First-principles data

crystal & space group & functional & result \\
\hline
LuScNi2Sb2 & R3m & DFT-PBEsol & C$_{33}$ 196.1 GPa; C$_{44}$ 73.09 GPa; ν (Hill average) 0.239; longitudinal sound speed in the polycrystalline material 4.910 km/s; transverse sound velocity v$_{t}$ of the polycrystalline aggregate 2.876 km/s; θ$_{D}$^el 355.6 K \\
ScZnAlO4 & R3m & DFT (LDA) & C$_{33}$ 327.5 GPa; C$_{44}$ 64.91 GPa; ν (Hill average) 0.336; longitudinal sound speed in the polycrystalline material 8.115 km/s; transverse sound velocity v$_{t}$ of the polycrystalline aggregate 4.032 km/s; θ$_{D}$^el 615.3 K \\
tetragonal Sc$_{2}$PBr$_{3}$ & P4/mmm, no. 123 & DFT-PBE & C$_{33}$ 157.4 GPa; C$_{44}$ 17.37 GPa \\
hexagonal CrMo$_{3}$C$_{2}$N$_{2}$ & P$\bar{6}$m2, no. 187 & DFT-PBEsol & C$_{33}$ 866.0 GPa; C$_{44}$ 255.7 GPa; ν (Hill average) 0.224; longitudinal sound speed in the polycrystalline material 9.102 km/s; transverse sound velocity v$_{t}$ of the polycrystalline aggregate 5.428 km/s; θ$_{D}$^el 843.7 K \\
NaLiTa2O6 & R3 & DFT-PBEsol & C$_{33}$ 241.3 GPa; C$_{44}$ 78.79 GPa; highest Γ-point phonon frequency of the simulation cell 926.5 cm^-1; ν (Hill average) 0.224; longitudinal sound speed in the polycrystalline material 5.675 km/s; transverse sound velocity v$_{t}$ of the polycrystalline aggregate 3.383 km/s \\
LiBaPdH3 & P63/mmc & DFT-PBE & C$_{33}$ 101.5 GPa; C$_{44}$ 8.25 GPa; highest Γ-point phonon frequency of the simulation cell 1398 cm^-1; ν (Hill average) 0.313; longitudinal sound speed in the polycrystalline material 3.607 km/s; transverse sound velocity v$_{t}$ of the polycrystalline aggregate 1.883 km/s \\
tetragonal Pb$_{3}$S$_{2}$Se & I4/mmm, no. 139 & DFT-PBEsol & C$_{33}$ 146.0 GPa; C$_{44}$ 18.48 GPa; ν (Hill average) 0.269; longitudinal sound speed in the polycrystalline material 3.558 km/s; transverse sound velocity v$_{t}$ of the polycrystalline aggregate 2.001 km/s; θ$_{D}$^el 222.1 K \\
trigonal NbSiC$_{2}$ & P3m1, no. 156 & DFT-PBE & C$_{33}$ 372.9 GPa; C$_{44}$ 38.07 GPa; ν (Hill average) 0.330; longitudinal sound speed in the polycrystalline material 7.763 km/s; transverse sound velocity v$_{t}$ of the polycrystalline aggregate 3.914 km/s; θ$_{D}$^el 565.1 K \\
tetragonal LaSiGeTaO$_{8}$ & I$\bar{4}$m2, no. 119 & r2SCAN+D3(BJ)-ATM & C$_{33}$ 413.5 GPa; C$_{44}$ 69.82 GPa; highest Γ-point phonon frequency of the simulation cell 1042 cm^-1; mixing energy relative to LaSi$_{2}$TaO$_{8}$ and LaGe$_{2}$TaO$_{8}$ in the I$\bar{4}$m2 structure -11.53 meV/atom; ν (Hill average) 0.330; longitudinal sound speed in the polycrystalline material 6.986 km/s \\
Zn5S2Se2Te & I-4m2 & DFT-PBE & C$_{33}$ 79.05 GPa; C$_{44}$ 37.18 GPa; ν (Hill average) 0.295; longitudinal sound speed in the polycrystalline material 4.439 km/s; transverse sound velocity v$_{t}$ of the polycrystalline aggregate 2.395 km/s; θ$_{D}$^el 278.8 K \\
hexagonal Ni$_{3}$Ge$_{2}$ & P$\bar{6}$m2, no. 187 & DFT-PBEsol & C$_{33}$ 334.2 GPa; C$_{44}$ 48.48 GPa; ν (Hill average) 0.342; longitudinal sound speed in the polycrystalline material 5.595 km/s; transverse sound velocity v$_{t}$ of the polycrystalline aggregate 2.740 km/s; θ$_{D}$^el 393.3 K \\
WMoN2 & P3m1 & DFT (LDA) & C$_{33}$ 840.5 GPa; C$_{44}$ 250.1 GPa \\
hexagonal Co$_{6}$MoSi$_{6}$ & P6/mmm, no. 191 & DFT-PBE & C$_{33}$ 507.8 GPa; C$_{44}$ 123.7 GPa \\
InGaSe2 & R3m & PBE+D3(BJ) & C$_{33}$ 36.63 GPa; C$_{44}$ 11.50 GPa \\
rhombohedral ScAl$_{2}$BiO$_{6}$ & R3, no. 146 & DFT-PBEsol & C$_{33}$ 243.1 GPa; C$_{44}$ 89.55 GPa; highest Γ-point phonon frequency of the simulation cell 716.4 cm^-1; mixing energy relative to Sc$_{3}$BiO$_{6}$ and Al$_{3}$BiO$_{6}$ in the R3 structure -38.27 meV/atom; ν (Hill average) 0.260; longitudinal sound speed in the polycrystalline material 6.778 km/s \\
MgZnGe2O6 & R3 & DFT-PBEsol & C$_{33}$ 270.6 GPa; C$_{44}$ 55.62 GPa; highest Γ-point phonon frequency of the simulation cell 680.3 cm^-1; ν (Hill average) 0.303; longitudinal sound speed in the polycrystalline material 7.148 km/s; transverse sound velocity v$_{t}$ of the polycrystalline aggregate 3.803 km/s \\